formula & functional & remark & result \\
\hline
H-transfer step from adsorbed RuHF₄ to the Ru(0001) surface, RuHF₄* → RuF₄* + H* & harmonic transition-state theory on RPBE//rev-vdW-DF2 & further bonds break past the saddle & log10 of the forward rate constant in s⁻¹ at 200 °C 12.0; log10 of the forward rate constant in s⁻¹ at 300 °C 12.2; log10 of the forward rate constant in s⁻¹ at 400 °C 12.4; log10 of the reverse rate constant in s⁻¹ at 300 °C, per site at unit coverages 9.9 \\
B-transfer step from adsorbed BOH to the Mo(110) surface, BOH* → OH* + B* & harmonic transition-state theory on optB88-vdW//rev-vdW-DF2 & the same calculation in rev-vdW-DF2 missed its lab check on barriers & log10 of the forward rate constant in s⁻¹ at 200 °C -2.6; log10 of the forward rate constant in s⁻¹ at 300 °C 0.0; log10 of the forward rate constant in s⁻¹ at 400 °C 1.7; log10 of the reverse rate constant in s⁻¹ at 300 °C, per site at unit coverages 1.5 \\
elementary step cyclo[C(CHC)CCHCHCH]* + O* -> cyclo[C(CHC)CCCHCH]* + OH* on the Ir(111) surface & harmonic transition-state theory on RPBE//rev-vdW-DF2 & - & log₁₀(k1/s⁻¹), forward step, per site with θ = 1 for each adsorbed reactant, T = 200 °C 0.3; log₁₀(k1/s⁻¹), forward step, per site with θ = 1 for each adsorbed reactant, T = 300 °C 2.7; log₁₀(k1/s⁻¹), forward step, per site with θ = 1 for each adsorbed reactant, T = 400 °C 4.4; log10 of the reverse rate constant in s⁻¹ at 300 °C, per site at unit coverages 3.8 \\
transfer of one hydrogen atom from adsorbed Mo(NH₂)I to the Mo/N-terminated β-Mo₂N(001) surface to leave adsorbed Mo(NH)I & harmonic transition-state theory on rev-vdW-DF2 & this method missed its lab check on barriers; the program warned about an electronic state & log10 of the forward rate constant in s⁻¹ at 200 °C 2.6; log10 of the forward rate constant in s⁻¹ at 300 °C 4.5; log10 of the forward rate constant in s⁻¹ at 400 °C 5.8; log10 of the reverse rate constant in s⁻¹ at 300 °C, per site at unit coverages 1.8 \\
the reaction CH3N(CH2)NH2* → CH3N(CH)NH2* + H* on Rh(111) & harmonic transition-state theory on r²SCAN+rVV10//rev-vdW-DF2 & the same calculation in rev-vdW-DF2 missed its lab check on barriers; the slab's lower magnetic state isn't used & log10 of the forward rate constant in s⁻¹ at 200 °C 8.1; log10 of the forward rate constant in s⁻¹ at 300 °C 9.0; log10 of the forward rate constant in s⁻¹ at 400 °C 9.6; log10 of the reverse rate constant in s⁻¹ at 300 °C, per site at unit coverages 6.7 \\
cleavage of hydrogen from surface-bound SiH₂, with SiH and H both staying adsorbed, on tetragonal MoSi₂(112) terminated by silicon & harmonic transition-state theory on RPBE//rev-vdW-DF2 & the surface itself rearranges; no saddle, as the path falls straight to the products & log10 of the forward rate constant in s⁻¹ at 200 °C 6.2; log10 of the forward rate constant in s⁻¹ at 300 °C 7.3; log10 of the forward rate constant in s⁻¹ at 400 °C 8.1; log10 of the reverse rate constant in s⁻¹ at 300 °C, per site at unit coverages 5.2 \\